Task: estimate the dielectric-dependent r2SCAN hybrid on r2SCAN geometries result for Li_i at the 90° Si-core Shockley partial in the basal plane of SiC in P63mc (4H polytype, Burgers vector 1/3⟨1-100⟩, line along ⟨11-20⟩, glide plane (0001), core structure: glide set, with the double-period reconstruction, one defect per 12.3 Å of line) (remark: the same calculation in r2SCAN missed its lab check in Si).
Answer: defect–dislocation binding energy for q = +1, positive for attraction 0.53 eV

Q: What does HSE06 on r2SCAN geometries give for Te_Si at the 90° Shockley partial in Si in Fd-3m (Burgers vector 1/6⟨112⟩, line along ⟨110⟩, glide plane (111), core structure: glide set, with the single-period reconstruction, one defect per 15.4 Å of line) (remark: the same calculation in r2SCAN missed its lab check; the clean core has a lower form, which was corrected for)?
A: The Eb to the dislocation (Eb > 0 attractive), EF − E_VBM = 0.1 eV is 0.41 eV and the Eb to the dislocation (Eb > 0 attractive), EF − E_VBM = 0.98 eV is 1.58 eV.

Q: What does HSE06 on r2SCAN geometries give for Sn on Ga's site at the Ga core of the perfect 60° dislocation in GaAs in F-43m (Burgers vector 1/2⟨110⟩, line along ⟨110⟩, glide plane (111), core structure: glide set, with a 5/7 ring and a single period, one defect per 16.0 Å of line) (remark: the same calculation in r2SCAN missed its lab check in Si; includes the potential of a charged line, which depends on the cell)?
A: The dislocation binding energy with the Fermi level at the middle of the band gap, positive if attractive, defect charge +1 in the bulk and -1 at the dislocation core is 0.35 eV and the defect–dislocation binding energy for q = +1, positive for attraction is 0.11 eV.